## La2CuZnSi2 (space group P-6m2), neutral La vacancy, 24-atom cell
AM05 results
N(E) within ~0.4 eV of EF: 0.568 states/eV per atom